Simulation summary

ordered Ta0.375Nb0.625 in #123 | DFT (r2SCAN) | mean Bader basin volume (Ta): 19.0 Å³ | mean Bader basin volume (Nb): 17.5 Å³